{"compound": "tetragonal Zr4AuIn3", "space_group": "P4/mmm, no. 123", "method": "PBEsol", "B0 [GPa]": 112}
{"compound": "tetragonal ScW2Si2", "space_group": "P4/mbm, no. 127", "method": "PET-MAD-S 1.6 (machine-learned potential)", "B0 [GPa]": 197}